Simulation summary

We ran B3LYP-D4/C-PCM on the intermediate in the aqueous oxidation of the Ge-Si bond of GeH(SiH3)(OH)-SiH3 (a cluster model of SiGe) by peracetic acid with HF (3 further explicit waters, etchant at 1 mol/L, its parts already together, multistep oxidation; at this point: with the bond whole) and found that its Ge–Si distance to the leaving group is 2.415 Å.

We ran HISS on missing N atom near the interface of an Al2SiO5 film on GaN(0001) (6.1 Å into the GaN from interface 2, the N face, (000-1), of GaN against Al2SiO5, at a site bonded to 4 Ga, Fermi level at the VBM of GaN, against N2 molecules) (remark: one site in one model; not converged with the cell's size; an unsure charge correction; not checked against measurements) and found that its formation energy of the defect with charge q = +3 is -2.04 eV.

When the reaction Ir(EtCp)(chd)* + O* → Ir(EtCp)* + cyclo[CH(O)CHCH2CH2CHCH]* on Ir(111) precovered with 7.4 O per nm² (1.61 nm² cell, chd: 1,3-cyclohexadiene) is calculated with rev-vdW-DF2 (remark: this method missed its lab check on clean surfaces' barriers; the clean surface's value is doubtful; DFT didn't follow the whole path; it binds differently on the clean surface; the clean surface's cell may differ in width), the E_TS(covered) − E_TS(clean), both relative to the gas phase is 1.01 eV.

We ran PBE0-D3(BJ)/SMD//B3LYP-D4 on the reaction of H3PO4 with Ge(OH)3–OSiH3 (model compound for oxidized SiGe) that cleaves the Ge–O linkage in aqueous solution (etchant 1 mol dm⁻³, 1 additional explicit solvent water, associative mechanism) (remark: this method missed its lab check; the change with temperature is unreliable) and found that its log10 of the reaction rate per bond in 1/s from the Eyring equation at 80 °C with 1 M etchant is 5.4 and its log10 of the reaction rate per bond in 1/s from the Eyring equation at 160 °C with 1 M etchant is 4.7.

When the etch step COF2(g) → COF (on 1 S) + F (on 1 Zn) (COF2 breaking its C-F bond) on adsorbate-free zinc-blende ZnS(110) surface (1.22 nm^2 surface supercell) is calculated with transition-state theory on HSE06-D3(BJ)//r²SCAN+rVV10 (remark: not checked against measurements; a lower path may exist), the log10 r (r in s⁻¹ per free site) from the gas phase at 1 Torr, 25 °C is -10.6, the log10 r (r in s⁻¹ per free site) from the gas phase at 1 Torr, 250 °C is -5.6, the log10 r (r in s⁻¹ per free site) from the gas phase at 1 Torr, 600 °C is -2.8, the log10 of the rate coefficient in s⁻¹ for crossing the activation barrier from the adsorbed state, 25 °C is -6.9, the log10 of the rate coefficient in s⁻¹ for crossing the activation barrier from the adsorbed state, 250 °C is 1.2 and the log10 of the rate coefficient in s⁻¹ for crossing the activation barrier from the adsorbed state, 600 °C is 5.5.

When a Hf atom (bonded to 1 N at 2.05 Å and 6 O at 2.05 to 2.51 Å; 0.3 Å into the amorphous SiO2 from the SiO2/HfO2 interface nearest the channel's lower face) in a stack of HfO2/nitrided SiO2 on Si(001) is calculated with PBEsol ΔSCF on HSE06 geometries (remark: atoms' shifts narrowly missed their lab check; one small model of the interface; a final state kept from drawing electrons into an empty level; the frozen core made Hf's shifts 21% too large in test molecules; includes this model's interface dipole), the Hf 4f core-level shift with respect to the mean binding energy in the a-HfO2 interior is 0.34 eV, the Hf 4f BE shift due to initial-state effects, relative to the average BE inside the a-HfO2 layer is 0.28 eV and the total minus initial-state Hf 4f core-level shift (both relative to the mean line inside the amorphous HfO2) is 0.06 eV.

We ran r2SCAN meta-GGA on Sc migration by the vacancy mechanism in NiAl (Pm-3m) (on Al's site, paired with a vacancy of Al) (remark: this method missed its lab check; an upper bound) and found that its diffusion activation energy at constant vacancy concentration is 1.88 eV.

When CCHC* → CHC* + C* on O-precovered Rh(211) (19.7 O/nm²) (cell cross-section 1.07 nm^2) is calculated with rev-vdW-DF2 (remark: the surface itself rearranges; may include a further rebuilding of the surface), the length of the breaking C-C bond at the TS is 2.37 Å, the ν‡ (magnitude of the imaginary frequency, fixed slab) is 189 cm⁻¹, the net charge on the adsorbate at the saddle point (Bader partitioning) is -0.31 e and the zero-point energy correction to the forward activation energy is -0.11 eV.